DFT results

Al2Te5 (C2/m, monoclinic)
functional: r2SCAN+rVV10
exfoliation energy normalised by in-plane area: 16.7 meV/Å²
exfoliation energy: 79 meV per atom
single-layer ionization energy (IE): 5.16 eV

La2CrO6 (3 1 0) (C2/c, monoclinic), top layer O, then 4 O
functional: r2SCAN meta-GGA
change in distance of the outermost O atoms from the slab midplane on relaxation: -0.15 Å

YHCl2 (P63/mmc)
functional: r2SCAN+rVV10
exfoliation energy normalised by in-plane area: 12.8 meV/Å²
exfoliation energy: 39 meV per atom
single-layer ionization energy (IE): 7.70 eV
electron affinity of an isolated layer: 2.74 eV

TiRuSi (1 0 0) (Pnma, orthorhombic), top layer Ti, then Ru
functional: r2SCAN meta-GGA
E_surf: 2.51 J/m2

Ga4AsP3 (P-43m), Eu on Ga's site, in the growth that favours it most
functional: r2SCAN with HSE06 band edges
ΔHf (EF = E_VBM + Eg/2): 2.81 eV

CaGe4O9 (C2, monoclinic), O self-interstitial (O_i)
functional: r2SCAN with HSE06 band edges
zero-phonon line (ZPL) for hole capture at q = -1: 2.96 eV
Franck-Condon shift dFC for capture of a hole by a center of charge -1: 2.45 eV

FeNi8 (I4/mmm), dilute Sb solute
functional: r2SCAN meta-GGA
remark: it replaces Fe
solution enthalpy at the solid solubility limit: 0.72 eV
volume change: 7.7 Å³ per solute atom

KTi5Se8 (2 0 -1) (C2/m, monoclinic), top layer half a layer of K, then Se
functional: r2SCAN meta-GGA
change in distance of the outermost K atoms from the slab midplane on relaxation: -0.49 Å

AsSeBr (P21/m, monoclinic)
functional: HSE06 hybrid DFT
computed energy band gap of an isolated layer: 1.87 eV

orthorhombic silicon(IV) sulfide, Ti incorporated on the Si sublattice (Ti_Si)
functional: r2SCAN+rVV10 with HSE06 band edges
zero-phonon line (ZPL) for hole capture at q = -1: 2.93 eV
Franck-Condon shift dFC for capture of a hole by a center of charge -1: 0.32 eV
mean phonon energy ħω for hole capture at q = -1: 50 meV
Huang–Rhys factor S (lower bound, hole capture, q = -1): 6.4
classical activation energy for non-radiative capture of a hole by the defect with charge -1: 5.27 eV
PL band maximum ħω_max for radiative capture of a VBM hole in charge state -1: 2.61 eV

Sc4Sb3Se (0 1 0) (Cmmm, orthorhombic), top layer Sc2Sb2, then Sc2SbSe and, on the other side, top layer Sc2SbSe, then Sc2Sb2
functional: r2SCAN meta-GGA
average surface energy of the two slab faces: 0.56 J/m2
mean tensile surface stress averaged over in-plane directions: 1.5 N/m

2H-molybdenum(IV) sulfide, P incorporated on the S sublattice neighboring Cl incorporated on the S sublattice (P_S–Cl_S)
functional: r2SCAN meta-GGA
E_rel (lowest found at r = 4.44 Å, q = 0, zero at the nearest pair): 0.00 eV
E_rel (lowest found at r = 4.77 Å, q = 0, zero at the nearest pair): 0.28 eV

Sc2Te3 (scandium sesquitelluride) (C2/m, monoclinic), (1 3 1) slab, top layer Sc2Te3, then Sc2Te3
functional: r2SCAN+rVV10
change in distance of the outermost Sc atoms from the slab midplane on relaxation: -0.19 Å

CrB2 (chromium diboride) (P63/mmc, hexagonal), (10-10) slab, top layer B (out of Cr2B3), then half a layer of B, Cr2B2 (out of Cr2B3) and Cr2B3
functional: r2SCAN meta-GGA
change in distance of the outermost B atoms from the slab midplane on relaxation: -0.19 Å

cubic indium sesquioxide, In-site vacancy neighboring Zn incorporated on the In sublattice (V_In–Zn_In)
functional: HSE06 hybrid DFT
remark: Zn_In–v_In(-4) may not be converged
transition level (−/4−) above Ev: 2.56 eV
transition level (−/4−) below Ec: 0.04 eV

Ag3NbSe2S2 (Cmm2, orthorhombic), Pm incorporated on the Ag sublattice (Pm_Ag), 4c lattice site at (0.25, 0.25, 0.5) in reduced coordinates
functional: r2SCAN+rVV10 with HSE06 band edges
remark: further charges may be stable; 4f levels left out
double donor level (2+/+) above Ev: 0.54 eV
double donor level (2+/+) below Ec: 1.74 eV
donor level (+/0) above Ev: 1.27 eV
donor level (+/0) below Ec: 1.02 eV